Calculated properties

Q: What does PBE give for the (100) ordered GeS0.75Se1.25 surface (C2, monoclinic) (15.3 Å film)?
A: The mean NN distance is 2.315 Å, the height difference between the highest and lowest nuclei in the film is 15.40 Å and the minimum interatomic distance is 2.228 Å.

Q: What does PBEsol give for Ge2Sb2Se2Te3 (Cm, monoclinic)?
A: The formation energy per atom is -0.1 eV per atom.

Task: estimate the PBEsol result for the (001) cristobalite silicon(IV) oxide surface (P41212, tetragonal) (8.8 Å film).
Answer: E_vac − E_CBM 4.5 eV
Experiment gives SiO2 (amorphous) an electron affinity of 0.9 eV (298 K).

Task: estimate the PBEsol result for Si3GeSn2 (Imm2, orthorhombic).
Answer: ΘD (elastic) 344.6 K

Q: What does PBE give for BeTiNi2 (P4/mmm, tetragonal)?
A: The density of states within about 0.4 eV of the Fermi energy is 0.690 states/eV per atom.

Q: What does PBE give for the (100) ordered Hf0.5Ti0.5O2 surface (P21, monoclinic) (9.9 Å film)?
A: The surface energy σ is 1.2 J/m².

Q: What does PBEsol give for the (110) surface plane of boron nitride (BN) (F-43m, cubic) (7.6 Å film)?
A: The E_vac − E_VBM is 6.6 eV.

Task: estimate the PBE result for Al2NP (P3m1, trigonal).
Answer: K0 111 GPa

Task: estimate the rVV10 result for the point defect Tl_Sn (site 1 of 4) in Sn2Ge2SSe3 (Pm, monoclinic) (12.5% Tl).
Answer: lattice constant a 8.906 Å, b-axis lattice constant 4.042 Å, length of lattice vector c 11.62 Å, mean dopant–neighbour distance over the 3 closest atoms 3.098 Å and relative change in mean atomic volume -0.301 %

Task: estimate the PET-OMat-S (machine-learned potential) result for ordered SnS0.5Te0.5 (R-3m, rhombohedral).
Answer: average volume per atom 29 Å³/atom

Task: estimate the PBE result for the (11-20) Ba2PCl surface (R-3m, rhombohedral) (11.4 Å film) (remark: doubtful: it includes the strain energy of another functional's geometry).
Answer: surface energy σ 0.6 J/m²

Task: estimate the PBE+D3(BJ) result for a sheet of Bi4SSeTe4 (C2/m) (2 layers).
Answer: E_vac − E_CBM 4.6 eV

Q: What does PET-OMat-S+D3(BJ) (machine-learned potential) give for an isolated sheet of ordered WS1.5Se0.5 (Pm, monoclinic) (1 layer)?
A: The energy of cleavage is 0.5 J/m².

Task: estimate the revPBE result for Pt substituting for Ag in Ag (C2/m) (6.25% Pt).
Answer: density of states within about 0.4 eV of the Fermi energy 0.277 states/eV per atom

Task: estimate the revPBE result for the (110) zinc-blende indium monoantimonide surface (11.7 Å film).
Answer: E_vac − E_VBM 4.4 eV
Experimentally, it has an ionisation energy of 4.77 eV (single crystal, (110) face, 300 K, p-type, 5e14 cm-3, photoelectric emission).

Q: What does LDA give for an isolated sheet of ordered W0.5Mo0.5Se2 (Pm, monoclinic) (2 layers) (remark: doubtful)?
A: The E_vac − E_CBM is 4.2 eV.